α-cristobalite SiO2 cut along the (101) plane and hydroxylated to 4.9 Q³ Si–OH groups per nm², etch step (*O)3SiBr + H2O(g) → (*O)2SiBr(OH) + *OH (H2O breaking the Si-O back bond), 1.63 nm² cell | rev-vdW-DF2//r2SCAN+rVV10 (remark: not checked against measurements) | binding energy of the reactant to the surface (negative if bound): -0.59 eV | energy of the product state with respect to the non-interacting reactants: 1.03 eV | energy of reaction from isolated reactants to product at the most favorable site sampled: -0.12 eV
Ge(110) with a single hydrogen atom chemisorbed on each first-layer germanium atom, etch step (*Ge)(*GeH)2GeF + HCl(g) → (*Ge)(*GeH)GeClF + *GeH2 (HCl breaking the Ge-Ge chain bond), 1.36 nm² cell | rev-vdW-DF2//r2SCAN+rVV10 (remark: not checked against measurements) | binding energy of the reactant to the surface (negative if bound): -0.32 eV | energy of the product state with respect to the non-interacting reactants: 0.36 eV
(100) surface of Si0.5Ge0.5 in the 2×1 reconstruction with one H at each end of every dimer, etch step (*Si)2Si(OH)2 + H2O(g) → (*Si)Si(OH)3 + *SiH (H2O breaking the Si-Si back bond; once the site has reacted with 1 H2O), at the Si that starts bonded to O at 1.64, O at 1.65, Si at 2.36 and Si at 2.36 Å, whose 2.36 Å bond breaks, 1.22 nm² cell | rev-vdW-DF2//r2SCAN+rVV10 (remark: not checked against measurements; one random arrangement of the alloy) | binding energy of the reactant to the surface (negative if bound): -0.49 eV | energy of the product state with respect to the non-interacting reactants: -0.80 eV
dimerized silicon (100)-(2×1) with one Si–H bond per dimer atom, reaction Si-H* + SiH4 → Si-SiH3* + H2 (ligand exchange on a hydrogen-ended surface), 1.18 nm² cell | HSE06-D3(BJ)//r2SCAN+rVV10 with a CCSD(T) cluster correction (remark: not checked against measurements) | initial-state adsorption energy ΔE_ads (negative if energetically favourable): -0.27 eV | reaction energy with reactants and products at infinite separation: -0.15 eV | reaction energy ΔE from non-interacting reactants to adsorbed products, desorption not included: -0.18 eV | energy cost of releasing the product molecule from the surface into the gas phase: 0.03 eV
bare (10-10) surface of AlN, etch step *NH + HCl(g) → Cl (on 1 Al) + *NH-H (HCl splitting its H-Cl bond; once the site has reacted with 1 HCl), 0.93 nm² cell | r2SCAN+rVV10 (remark: not checked against measurements) | binding energy of the reactant to the surface (negative if bound): -0.61 eV | energy of the product state with respect to the non-interacting reactants: -2.32 eV
HfO2(-111) (monoclinic, chlorinated surface, 9.2 Cl/nm²), ligand transfer Cl* + Al(CH3)3 → CH3* + AlCl(CH3)2, which hands CH3 to a top Hf atom (originally bonded to 4 O and 3 Cl), 1.31 nm² cell | r2SCAN+rVV10 (remark: not checked against measurements; includes the strain of a crowded layer) | initial-state adsorption energy E_ads (negative values indicate binding): -0.60 eV
bare cubic TaN(100), distorted, etch step *NH + HCl(g) → Cl (on 1 Ta) + *NH-H (HCl splitting its H-Cl bond; once the site has reacted with 1 HCl), 1.54 nm² cell | RPBE//r2SCAN+rVV10 (remark: not checked against measurements; its electronic state is in doubt; the ideal slab's distortion is peculiar to this cell) | initial-state adsorption energy E_ads (negative values indicate binding): 0.18 eV | reaction energy ΔEr from the isolated reactants to the product: -1.72 eV
otherwise hydrogen-covered GaN(0001) surface, reaction H2(g) + Cl* → H* + HCl(g) (exchange with a surface group; the molecule's H atom bonds to the surface group's Cl atom, and the rest of the molecule stays on the surface) at a surface Ga atom, H on three top atoms in four, a neighbouring Ga bears H, 1.05 nm² cell | r2SCAN+rVV10 (remark: not checked against measurements) | binding energy before reaction (negative if bound): -0.29 eV | energy of the separated products relative to the separated reactants: 1.17 eV
bare TiN(100) surface, reaction AlMe3 → AlMe2* + Me* (dissociative adsorption), 1.16 nm² cell | RPBE//r2SCAN+rVV10 (remark: not checked against measurements; its electronic state is in doubt) | binding energy before reaction (negative if bound): -0.49 eV | overall reaction energy, from the separated reactants to the product: 0.96 eV | reaction energy for the lowest-energy site found, from separated reactants to product: 0.61 eV
hydroxyl-terminated α-Al2O3(0001), 15.3 bridging OH per nm², reaction O-H* + AlMe2(OiPr) → O-AlMe(OiPr)* + CH4 (first ligand exchange), 1.37 nm² cell | r2SCAN+rVV10 (remark: not checked against measurements) | binding energy before reaction (negative if bound): -2.24 eV | energy of the separated products relative to the separated reactants: -2.61 eV | reaction energy for the lowest-energy site found, between separated reactants and separated products: -3.03 eV | product-complex energy relative to the separated reactants (products adsorbed, not yet desorbed): -2.78 eV | E_des (product): 0.16 eV
bare β-Si3N4(0001), etch step *Si + *NH2 + HF(g) → *Si-F + NH3(g) (HF turning NH2 into NH3; once the site has reacted with 2 HF), 1.50 nm² cell | r2SCAN+rVV10 (remark: not checked against measurements; the surface is metastable, as it has a lower form) | binding energy of the reactant to the surface (negative if bound): -0.76 eV
clean GaAs(110), reaction Zn(CH3)2(g) → ZnCH3* + CH3* (dissociative adsorption; ZnCH3 goes to the As atom and CH3 to the Ga atom) at two top atoms that surface each other across a trough (bare Ga and bare As), 1.35 nm² cell | r2SCAN+rVV10 (remark: not checked against measurements) | binding energy before reaction (negative if bound): -0.72 eV | overall reaction energy, from the separated reactants to the product: -0.93 eV
4H-SiC(0001), with one OH on each top Si atom, reaction O-H* + Hf(NMe2)4 → O-Hf(NMe2)3* + HNMe2 (first ligand exchange), 0.98 nm² cell | rev-vdW-DF2//r2SCAN+rVV10 (remark: not checked against measurements; on the hexagonally stacked one of this polytype's two terraces) | binding energy before reaction (negative if bound): -0.68 eV | reaction energy for the lowest-energy site found, between separated reactants and separated products: -1.74 eV
adsorbate-free Si(001)-(2×1) with one Sn atom immediately below the reaction site, reaction AsH3(g) → AsH2* + H* (dissociative adsorption) at the two atoms of one dimer (bare Si and bare Si), 2.36 nm² cell | HSE06-D3(BJ)//r2SCAN+rVV10 (remark: not checked against measurements; the adsorbed state is at another site) | binding energy before reaction (negative if bound): -1.21 eV
clean β-Ga2O3(010) surface, ligand transfer O* + NbF5 → O-NbF4* + F*, which hands F to a top Ga atom (originally bonded to 3 O), 1.37 nm² cell | rev-vdW-DF2//r2SCAN+rVV10 (remark: not checked against measurements; a ligand has nearly transferred in the adsorbed state; the surface is metastable, as it has a lower form) | initial-state adsorption energy E_ads (negative values indicate binding): -2.87 eV
hydroxylated m-ZrO2(-111) with 4.5 bridging OH groups per nm², reaction O-H* + ZrCp(NMe2)3 → O-Zr(NMe2)3* + CpH (first ligand exchange), 1.33 nm² cell | HSE06-D3(BJ)//r2SCAN+rVV10 (remark: not checked against measurements; a more strongly bound state lies off this path) | binding energy before reaction (negative if bound): -1.61 eV
hydroxylated anatase TiO2(001), with 4.7 terminal OH per nm², etch step HF(g) → F (on 1 Ti) + H (on 1 O) (HF splitting its H-F bond, starting over Ti and O), 1.28 nm² cell | r2SCAN+rVV10 (remark: not checked against measurements) | initial-state adsorption energy E_ads (negative values indicate binding): -0.37 eV | reaction energy ΔEr from the isolated reactants to the product: -0.61 eV
adsorbate-free Si(001)-(2×1) with one As atom immediately below the reaction site, reaction AsH3(g) → AsH2* + H* (dissociative adsorption) at the two atoms of one dimer (bare Si and bare Si), 2.36 nm² cell | HSE06-D3(BJ)//r2SCAN+rVV10 (remark: not checked against measurements; its electronic state is in doubt) | binding energy before reaction (negative if bound): -1.14 eV | overall reaction energy, from the separated reactants to the product: -2.37 eV
bare CuO(111) surface, ligand transfer O* + Hhfac → O-H* + hfac*, which hands hfac to a top Cu atom (originally bonded to 3 O), 1.39 nm² cell | rev-vdW-DF2//r2SCAN+rVV10 (remark: not checked against measurements; its electronic state is in doubt; r2SCAN+rVV10 distorts this crystal's cell) | initial-state adsorption energy E_ads (negative values indicate binding): -0.62 eV | reaction energy ΔEr from the isolated reactants to the product: -1.42 eV
HfF4(100) surface with one added formula unit of HfF4, ligand transfer F* + TiCl4 → Cl* + TiFCl3, which hands Cl to the added Hf atom (originally bonded to 6 F), 1.52 nm² cell | RPBE//r2SCAN+rVV10 (remark: not checked against measurements) | initial-state adsorption energy E_ads (negative values indicate binding): 0.64 eV | ΔE (separated reactants → separated products): 0.10 eV | final-state energy before desorption, relative to the separated reactants: 0.38 eV | reaction energy of the product desorption step: -0.28 eV